## free-standing Hf0.5Zr0.5O2 slab (parent phase: polar orthorhombic Pca21, orientation: (111), cation layers: 5), polar axis c, Hf and Zr in alternate planes, at -1.5% biaxial strain, with 1 × (OH⁻ added on the positive face and H⁺ added on the negative face) per 44 Å² cell
r2SCAN+rVV10 results
remark: not checked against measurements
avg. O bond length (O CN = 2, negative polar face): 1.99 angstrom
Bader charge averaged over O atoms bound to 2 cations on the face with negative polarization charge: -1.27 e
avg. O bond length (O CN = 3, negative polar face): 2.13 angstrom
Bader charge averaged over O atoms bound to 3 cations on the face with negative polarization charge: -1.33 e
avg. O bond length (O CN = 4, negative polar face): 2.17 angstrom
Bader charge averaged over O atoms bound to 4 cations on the face with negative polarization charge: -1.33 e